Computed values

DFT-PBEsol run on Ca₃BiBrCl₂ (P4/mmm) finished: stiffness matrix element C13 = 10.02 GPa, stiffness matrix element C33 = 81.03 GPa, stiffness matrix element C44 = 14.62 GPa, Voigt-Reuss-Hill Poisson ratio ν_VRH = 0.239, longitudinal wave velocity of the polycrystalline aggregate = 4.033 km/s, speed of sound (shear waves, polycrystal) = 2.363 km/s
DFT (LDA) run on Al₄PBiSb₂ (P4̄m2) finished: stiffness matrix element C13 = 45.29 GPa, stiffness matrix element C33 = 85.27 GPa, stiffness matrix element C44 = 38.37 GPa, Voigt-Reuss-Hill Poisson ratio ν_VRH = 0.280, longitudinal wave velocity of the polycrystalline aggregate = 4.695 km/s, speed of sound (shear waves, polycrystal) = 2.595 km/s
rev-vdW-DF2 run on ordered Ga₀.₅Al₀.₅Se₀.₅S₀.₅ (P3m1) finished: stiffness matrix element C13 = 11.62 GPa, stiffness matrix element C33 = 30.57 GPa, stiffness matrix element C44 = 8.15 GPa, Voigt-Reuss-Hill Poisson ratio ν_VRH = 0.259
DFT-HSE06 run on PbB₂SnO₆ (R3̄) finished: stiffness matrix element C13 = 84.31 GPa, stiffness matrix element C33 = 122.1 GPa, stiffness matrix element C44 = 39.14 GPa, Voigt-Reuss-Hill Poisson ratio ν_VRH = 0.314, longitudinal wave velocity of the polycrystalline aggregate = 5.552 km/s, speed of sound (shear waves, polycrystal) = 2.890 km/s
DFT-HSE06 run on Fr₂AsIBr₄ (I4mm) finished: stiffness matrix element C13 = 6.05 GPa, stiffness matrix element C33 = 12.57 GPa, stiffness matrix element C44 = 5.30 GPa, Voigt-Reuss-Hill Poisson ratio ν_VRH = 0.267, longitudinal wave velocity of the polycrystalline aggregate = 1.771 km/s, speed of sound (shear waves, polycrystal) = 0.999 km/s
DFT-PBEsol run on Ni₂CuPb (I4/mmm) finished: stiffness matrix element C13 = 143.8 GPa, stiffness matrix element C33 = 175.9 GPa, stiffness matrix element C44 = 60.65 GPa, Voigt-Reuss-Hill Poisson ratio ν_VRH = 0.384, longitudinal wave velocity of the polycrystalline aggregate = 4.155 km/s, speed of sound (shear waves, polycrystal) = 1.806 km/s
DFT-PBEsol run on MgZn5Se2Te4 (P3m1) finished: stiffness matrix element C13 = 29.81 GPa, stiffness matrix element C33 = 96.08 GPa, stiffness matrix element C44 = 17.11 GPa, Voigt-Reuss-Hill Poisson ratio ν_VRH = 0.315, longitudinal wave velocity of the polycrystalline aggregate = 3.891 km/s, speed of sound (shear waves, polycrystal) = 2.023 km/s
DFT-PBEsol run on ordered In₀.₂Al₀.₈P₀.₈As₀.₂ (R3m) finished: stiffness matrix element C13 = 43.35 GPa, stiffness matrix element C33 = 152.5 GPa, stiffness matrix element C44 = 36.07 GPa, Voigt-Reuss-Hill Poisson ratio ν_VRH = 0.279, hardness (Vickers, empirical estimate) = 6.210 GPa, longitudinal wave velocity of the polycrystalline aggregate = 6.470 km/s